According to mBEEF, trigonal CSe2TaV (P3m1) (remark: doubtful: it includes the strain energy of another functional's geometry) has an E_form of -0.67 eV/atom.
At the rev-vdW-DF2 level, trigonal S2Se2Te2Zr3 (P-3m1) (ordering with P-3m1 symmetry, 0% of pairs unlike) shows an average volume per atom of 25.9 Å³ per atom.
According to SCAN, monoclinic NbO10Ta2V (Cm) (remark: doubtful) has an effective mass of electrons of 0.70 m₀.
According to hybrid DFT (HSE06), monoclinic C4HfSi4Sn (Cm) (+3% (001) biaxial strain, out-of-plane dimension fixed) has a calculated band gap Eg of 0.00 eV.
At the optPBE-vdW level, Ni3Ti-type Pt3Ti shows a DOS near EF (about ±0.4 eV) of 0.605 states/eV per atom.
According to DFT-PBEsol, orthorhombic AsIn4PSb2 (Amm2) (P = 1 GPa) has an average volume per atom of 30.0 Å³ per atom.
According to PET-MAD-S 1.6 (machine-learned potential), rhombohedral AsBiZr2 (R-3m) has a K0 of 93 GPa.
According to DFT-PBEsol, cubic AgCr4MnSe8 (F-43m) (-1.6% biaxial strain parallel to (001)) has a DOS near EF (about ±0.4 eV) of 0.270 states/eV per atom, a near-EF spin polarization of 86.15 %, a maximum site-projected spin moment of 3.973 Bohr magnetons, an energy relative to the unstrained structure of 2.891 meV/atom and a mean in-plane stress σ∥ (positive = tensile) of -1.353 GPa.